Calculated properties

cubic NaTl2InF6 (space group Fm-3m, #225) / DFT (r2SCAN) / average Bader volume of Na 7.6 Å3 / average Bader volume of Tl 27.6 Å3 / average Bader volume of In 10.7 Å3 / average Bader volume of F 14.7 Å3
Ba3Pd3Pt (space group C2/m) / DFT (r2SCAN) / average Bader volume of Ba 28.4 Å3 / average Bader volume of Pd 28.1 Å3 / average Bader volume of Pt 28.4 Å3
monoclinic Y4GaSeS2 (space group P2/m, #10) / DFT (r2SCAN) / average Bader volume of Y 16.0 Å3 / average Bader volume of Ga 32.8 Å3 / average Bader volume of Se 31.1 Å3 / average Bader volume of S 28.4 Å3
ZrCo3Al2 (space group P4/mmm) / DFT (r2SCAN) / average Bader volume of Zr 13.2 Å3 / average Bader volume of Co 17.6 Å3 / average Bader volume of Al 6.5 Å3